Compound, Space group, Functional, Result
CaCu2O4, I41/a, r2SCAN meta-GGA, n(Cu 3d) per atom summed over filled states 9.0; occupied Cu 3d band center relative to the valence band maximum -2.93 eV; n(O 2p) per atom summed over filled states 5.0; occupied O 2p band center relative to the valence band maximum -2.54 eV
La4Zn3In, R-3m, r2SCAN meta-GGA, n(In 5s) per atom summed over filled states 1.2; band center ε_5s − E_F of occupied In states -5.31 eV; n(In 5p) per atom summed over filled states 2.2; band center ε_5p − E_F of occupied In states -1.35 eV
rhombohedral Y5Ce3N8, #166, r2SCAN meta-GGA, n(Ce 5d) per atom summed over filled states 1.7; band center ε_5d − E_F of occupied Ce states -3.23 eV; n(Ce 4f) per atom summed over filled states 1.0; band center ε_4f − E_F of occupied Ce states -1.17 eV; n(Y 4d) per atom summed over filled states 1.4; band center ε_4d − E_F of occupied Y states -3.03 eV
ZnTiSb(PO4)3, R3c, r2SCAN meta-GGA, n(Sb 5p) per atom summed over filled states 1.4; occupied Sb 5p band center relative to the valence band maximum -5.43 eV; n(P 3p) per atom summed over filled states 1.0; occupied P 3p band center relative to the valence band maximum -6.51 eV; n(O 2p) per atom summed over filled states 5.0; occupied O 2p band center relative to the valence band maximum -4.34 eV
C24H22N4O6, P-1, r2SCAN+rVV10, n(N 2p) per atom summed over filled states 3.2; occupied N 2p band center relative to the valence band maximum -5.97 eV
CaGd2O4, Cmcm, r2SCAN meta-GGA, n(Gd 5d) per atom summed over filled states 1.3; occupied Gd 5d band center relative to the valence band maximum -2.08 eV; n(Gd 4f) per atom summed over filled states 7.1; occupied Gd 4f band center relative to the valence band maximum -2.03 eV; n(O 2p) per atom summed over filled states 5.0; occupied O 2p band center relative to the valence band maximum -1.52 eV
tetragonal AgK2Cl4, #123, r2SCAN+rVV10, n(K 3p) per atom summed over filled states 6.0; occupied K 3p band center relative to the valence band maximum -12.20 eV; n(Ag 4d) per atom summed over filled states 9.5; occupied Ag 4d band center relative to the valence band maximum -3.75 eV; n(Cl 3p) per atom summed over filled states 5.6; occupied Cl 3p band center relative to the valence band maximum -2.17 eV
hexagonal Al5InBa5, #187, r2SCAN meta-GGA, n(Al 3p) per atom summed over filled states 2.6; band center ε_3p − E_F of occupied Al states -2.19 eV
orthorhombic K3HgN5O11, #62, r2SCAN meta-GGA, n(O 2p) per atom summed over filled states 4.5; occupied O 2p band center relative to the valence band maximum -3.98 eV
Li4Cr3V3O12, P-1, r2SCAN+U, n(Cr 3d) per atom summed over filled states 4.1; occupied Cr 3d band center relative to the valence band maximum -2.75 eV; n(V 3d) per atom summed over filled states 3.0; occupied V 3d band center relative to the valence band maximum -3.41 eV; n(O 2p) per atom summed over filled states 5.0; occupied O 2p band center relative to the valence band maximum -4.10 eV
orthorhombic MgBaTe2, #62, r2SCAN+rVV10, n(Ba 5p) per atom summed over filled states 6.0; occupied Ba 5p band center relative to the valence band maximum -13.19 eV; n(Te 5s) per atom summed over filled states 1.9; occupied Te 5s band center relative to the valence band maximum -10.28 eV; n(Te 5p) per atom summed over filled states 5.4; occupied Te 5p band center relative to the valence band maximum -1.87 eV
LaZr, Pbcm, r2SCAN meta-GGA, n(La 5d) per atom summed over filled states 2.4; band center ε_5d − E_F of occupied La states -1.17 eV; n(La 4f) per atom summed over filled states 0.1; band center ε_4f − E_F of occupied La states -0.75 eV; n(Zr 4d) per atom summed over filled states 3.0; band center ε_4d − E_F of occupied Zr states -1.24 eV